Q: What does r²SCAN+U give for vanadium antimonate (I41md)?
A: The magnetic moment is 0.33 μB/atom.

Task: estimate the r2SCAN result for Ag6 Al4 Ge2 O12 Sr1 (C2/m).
Answer: ρλ product 51.7 10⁻¹⁶ Ω m², ρ0λ along the optimal transport axis 34.4 10⁻¹⁶ Ω m² and spin polarization of the current (negative for minority spin) 0.00 %

Q: What does r2SCAN give for K2Sn2Se3 (I213)?
A: The ΔHf is -0.87 eV/atom.

Task: estimate the HSE06+D3 result for aluminium monosulfide (R3m).
Answer: computed direct band gap 3.27 eV, crystal density 2.35 g/cm^3 and energy above the convex hull of competing phases 77 meV per atom

Q: What does HSE06 give for beta-NaFeO2-type magnesium silicon nitride?
A: The ΔHf is -1.25 eV/atom.

Task: estimate the r2SCAN result for the (010) Se4 Zr3 surface (Cmmm).
Answer: surface energy σ 0.42 J/m²

Q: What does optB86b-vdW give for Ti2PTe2 (R-3m)?
A: The magnetic moment is 0.00 μB/atom.

Task: estimate the r2SCAN result for Bi1 In1 S4 Tl2 (R-3m).
Answer: low-frequency dielectric constant 58.7